monoclinic hafnia (P2_1/c, No. 14), Y–vacancy defect pair (Y(Hf)–V(O)), on the O site with 3 Hf neighbours at a mean 2.08 Å, net spin 1 μB at charge 0 and 0 μB at charge -1 | DFT-r2SCAN (remark: such values missed their lab check) | relaxation energy (charge 0, from the geometry of charge -1) 0.89 eV | Huang Rhys factor (charge 0, from the geometry of charge -1) 25 | effective phonon energy (charge 0, along the 0/-1 configuration coordinate) 27 meV | relaxation energy (charge -1, from the geometry of charge 0) 0.83 eV | Huang Rhys factor (charge -1, from the geometry of charge 0) 24 | effective phonon energy (charge -1, along the 0/-1 configuration coordinate) 26 meV
monoclinic gallium(III) oxide, Zr–vacancy defect pair (Zr(Ga)–V(O)), on the Ga site with 6 O neighbours at a mean 2.00 Å and the O site with 4 Ga neighbours at a mean 2.01 Å, net spin 1 μB at charge +2 and 0 μB at charge +1, in a metastable form at charge +2 and +1 | DFT-r2SCAN (remark: one charge is never the lowest (negative U); the pair isn't bound at some charges; such values missed their lab check) | relaxation energy (charge +2, from the geometry of charge +1) 1.11 eV | Huang Rhys factor (charge +2, from the geometry of charge +1) 39 | effective phonon energy (charge +2, along the +2/+1 configuration coordinate) 23 meV | relaxation energy (charge +1, from the geometry of charge +2) 1.10 eV | Huang Rhys factor (charge +1, from the geometry of charge +2) 34 | effective phonon energy (charge +1, along the +2/+1 configuration coordinate) 26 meV